optPBE-vdW run on Co₃Fe₂Mn₆Ge (Amm2) (remark: doubtful: it includes the strain energy of another functional's geometry) finished: ΔE_mix vs. Cmmm Mn₆Co₅Ge and Cmmm Mn₆Fe₅Ge = 9.959 meV atom⁻¹
LDA run on MgCaP (I4/mmm), (100) face, t_film = 8.2 Å (remark: doubtful: the gap is so narrow that the bands may be crossed or inverted) finished: theoretical smallest direct gap = 0.456 eV
GGA-PBEsol run on Bi₂AsS₂ (C2/m), bismuth-site antimony (Sb_{Bi}) (3-fold site), with 5% antimony finished: theoretical occupied-unoccupied gap = 0.106 eV
GGA-PBEsol run on SnBeRu₄Cr₂ (P4/mmm) finished: density of states within about 0.4 eV of the Fermi energy = 0.804 states/eV per atom, spin polarization near EF = 61.70 %, maximum local spin moment = 1.930 Bohr magnetons, MAE (positive for easy axis) = -0.014 meV atom⁻¹, volumetric magnetocrystalline anisotropy Kmc (positive for easy axis, negative for easy plane) = -0.177 MJ/m³, orbital moment m_orb of the most strongly magnetic element = 0.004 Bohr magnetons
PBEsol+DMFT run on AgNiMg₂ (P4/mmm), silver-site gold (Au_{Ag}), 1/8 substitution finished: largest lasting magnetic moment of any d shell in the paramagnetic regime = 0.080 Bohr magnetons, maximum short-time (τ = 0) d-shell moment = 0.850 Bohr magnetons
HISS run on Y₂MgSe₃, (001)-oriented film, ~9 Å thick, indexed on the ordered crystal's axes, outermost Y replaced by Sc (remark: doubtful: this k-mesh is coarse for a metal) finished: work function Φ = 2.12 eV
r²SCAN run on Ta₃B₄ (Immm), boron-site chlorine (Cl_{B}) (9-fold site), 1/20 substitution finished: ΔE_sub = 6.41 eV
MACE-MPA-0+D3(BJ) (machine-learned potential) run on ordered InP₀.₈₇₅Sb₀.₁₂₅ (R3m), neutral antimony antisite on the phosphorus site (Sb_{P}) (site 2 of 7), vs. pure elements, 48 atoms/cell finished: E_f = 0.39 eV
LDA run on Sn₂Mo (I4/mcm), tin-site aluminum (Al_{Sn}), 1/16 substitution finished: ΔE_sub = 0.16 eV
LDA run on Cu₂B₂S₃Se (C2), sulfur-site arsenic (As_{S}) (site 2 of 2), 1/12 substitution (remark: doubtful: the moment doesn't fit the electron count, so bands are partly filled on this k-mesh) finished: M_tot per cell = 0.891 Bohr magnetons, maximum local spin moment = 0.329 Bohr magnetons
LDA run on Al₅Ag (P4/mmm), aluminum-site tin (Sn_{Al}) (site 1 of 3), 1/20 substitution (remark: doubtful: it includes the strain energy of another functional's geometry) finished: ΔE_sub = 0.70 eV
r²SCAN run on orthorhombic VCaO₃, (100) face, t_film = 8.0 Å finished: work function Φ = 4.08 eV
HISS run on La4Te3S (R-3m), neutral Te vacancy (site 2 of 2), 32-atom cell finished: density of states within about 0.4 eV of the Fermi energy = 0.462 states/eV per atom
HSE run on Ni₅Pt₃Fe₄ (Amm2), neutral iron antisite on the platinum site (Fe_{Pt}) (next to 6 Fe and 6 Ni), vs. pure elements, 24 atoms/cell (remark: doubtful: it includes the strain energy of another functional's geometry) finished: E_f = 1.03 eV
r²SCAN run on Fe4PtPd2Ni3 (P4mm) finished: density of states within about 0.4 eV of the Fermi energy = 0.773 states/eV per atom, spin polarization near EF = -56.63 %, maximum local spin moment = 3.200 Bohr magnetons
r²SCAN run on TaRu2Ge, (100) film, about 8 Å thick (on the ordered crystal's own axes), with Fe for the outermost Ru (remark: doubtful) finished: work function Φ = 4.33 eV
PET-OMat-S (machine-learned potential) run on SnCu₂S₂Se (Cmc2₁) finished: average volume per atom = 21.6 Å³/atom
r²SCAN run on Sn₃Nb₂ (Cmce), (001) face, t_film = 14.2 Å finished: surface energy γ = 1.41 J/m^2
GGA-PBEsol run on Cd₃ZnBa₄O₄S₄ (Cm) finished: mass per unit volume = 5.223 g/cm^3, mean NN distance = 2.288 Å, lattice parameter along the a axis = 25.42 Å, unit cell dimension b = 4.151 Å, c lattice constant = 7.188 Å, interaxial angle β in the conventional cell = 106.4 deg
r²SCAN run on LaNiSi2 (R-3m), (11-20) surface, 3.9 Å film finished: surface energy γ = 1.38 J/m^2
r²SCAN run on ScLuO₂ (R3̄m), (112̄0) face, t_film = 5.2 Å finished: mean NN distance = 2.044 Å, extent of the slab's atomic coordinates along the surface normal = 3.322 Å, minimum atomic pair distance r_min = 1.983 Å
DD-RSH-CAM run on NbLi₅O₅ (C2/c), neutral lithium antisite on the niobium site (Li_{Nb}), supercell size: 44 atoms (remark: doubtful) finished: theoretical largest energy gap near the Fermi level = 3.947 eV
HSE run on ZnAg₆Au₅ (Immm), (001) face, t_film = 6.0 Å finished: work function Φ = 4.50 eV
HSE run on Ru₂TaTi₃ (P4/mmm), (110) face, t_film = 4.3 Å finished: work function Φ = 4.18 eV